DFT results

At the GGA-PBEsol level, the band of the O-H stretch of weakly hydrogen-bonded OH bonded to Si (the higher in wavenumber of 2 such; 3 modes per cell) at the reacting site before the step O-H* + MoOCl4 → O-MoOCl3* + HCl on α-cristobalite SiO2(101) surface with 4.9 single silanol groups per nm² (1.6 nm² supercell) (remark: such values missed their lab check in r2SCAN+rVV10) shows a harmonic vibrational frequency (intensity-weighted average) of 3587 cm^-1.